(101)-oriented α-cristobalite SiO$_2$ with a single-silanol surface concentration of 4.9 × 10¹⁴ cm⁻², C atom (in CH5AlN; bonded to 3 H and Al) of the adsorbed product of the step O-AlMe2* + NH3 → O-AlMe(NH2)* + CH4 (earlier: AlMe3 monomer binds at O-H and loses Me as CH4), adsorbate coverage of 0.61 per nm² by r2SCAN ΔSCF on r2SCAN+rVV10 geometries (remark: its lab check passed, but had no case like this; the product may have lower forms) → C 1s XPS binding energy referred to the vacuum level of the surface before adsorption and calibrated to a single measured peak 289.04 eV
CuMg$_2$ (Fddd, no. 70), cell axes in order of increasing length a, b, c by LAK (remark: not checked against measurements) → ballistic conductance per unit area across the (001) plane 0.468 ×10¹⁵ S/m², ballistic conductance per unit area across the (100) plane 0.581 ×10¹⁵ S/m², ballistic conductance per unit area across the (010) plane 0.518 ×10¹⁵ S/m², ballistic conductance per unit area across the (110) plane 0.559 ×10¹⁵ S/m², ballistic conductance per unit area across the (101) plane 0.575 ×10¹⁵ S/m², ballistic conductance per unit area across the (011) plane 0.504 ×10¹⁵ S/m²
wurtzite AlN (P63mc), C on N's site next to interstitial H, charge +1, spin 1/2, about Cs symmetry, nucleus: Al with 3 N at 1.87 to 1.88 Å and 1 C at 2.00 Å, 2.0 Å from the atom with the most spin by HSE06 → ²⁷Al quadrupolar coupling constant 7.58 MHz, EFG asymmetry parameter η 0.30, integrated spin magnetization in the atom's Voronoi volume -0.003 electrons, s-projected spin magnetization within the atom's PAW sphere -0.002 electrons, N$_p$↑ − N$_p$↓ in the atom's PAW sphere -0.005 electrons, d contribution to the site's PAW-sphere spin magnetisation 0.002 electrons
RhH(PF$_3$)* on Al/Rh-terminated RhAl(110) by r2SCAN+rVV10//rev-vdW-DF2 (remark: the same calculation in rev-vdW-DF2 missed its lab check) → energy of formation from Rh(s), HF(g), PH$_3$(g) and H$_2$(g) -3.31 eV
zinc blende ZnO with Ca on 8.33% of the cation sites, stress-free, one quasi-random Zn44Ca4O48 cell by r2SCAN (remark: not checked against measurements) → a-axis lattice parameter 4.601 Å
aqueous [Zn(C6H5O3)(H2O)4]⁺, octahedral, singlet, ligand bound by 1 carbonyl O and 1 phenolic O; ligand, in any protonation state: maltolate by ωB97M-V/SMD//B3LYP-D4 with no outer waters → Wiberg bond order from Zn to the ligand's phenolic O 0.16, Wiberg bond order from Zn to the ligand's carbonyl O 0.12, smallest Wiberg bond order among the Zn–OH2 bonds 0.09, max. WBI(Zn–OH2) 0.11
amorphous In-Ga-Zn oxide (In:Ga:Zn = 3:1:2), Ga atom (bonded to 4 O; 2.82 Å from the defect) at interstitial H (charge -1; as a hydroxyl; nearest metals Zn at 2.3 Å, Ga at 2.4 Å, Zn at 2.7 Å, In at 2.8 Å and Ga at 2.8 Å) by HSE06 on r2SCAN geometries (remark: such values missed their lab check; a learned potential made the glass; it may ionize in a larger cell; metals trap two of the electrons, and in HSE06 such forms are almost never as stable as charge +1; includes a lasting rearrangement of the glass; the sign means little, as η is near 1) → ⁷¹Ga NMR quadrupolar coupling parameter C_Q -11.2 MHz
TaSi2 (P6422), (11-20) surface, outer planes as cut: TaSi2/Si2/Ta2/Si2 at depths of 0.0/1.1/1.2/1.3 Å by RPBE//rev-vdW-DF2 (remark: not checked against measurements) → surface energy 2.06 J/m²